Calculations on Sc10C3Sb4 in I4/mmm with DFT (r2SCAN) yield an average QTAIM charge of Sc of 1.51 e, an average QTAIM charge of C of -2.35 e and an average QTAIM charge of Sb of -2.00 e.

With DFT (r2SCAN), we obtain for Y5Mg2Ni2 in Cmce an average QTAIM charge of Y of 1.15 e, an average QTAIM charge of Mg of -0.87 e and an average QTAIM charge of Ni of -2.01 e.

Calculations on NaEu2Se3 in Immm with r²SCAN+rVV10 yield an average QTAIM charge of Na of 0.86 e, an average QTAIM charge of Eu of 1.63 e and an average QTAIM charge of Se of -1.37 e.

Calculations on SnAuV2 in I4/mmm with DFT (r2SCAN) yield an average QTAIM charge of V of 0.83 e, an average QTAIM charge of Au of -1.43 e and an average QTAIM charge of Sn of -0.23 e.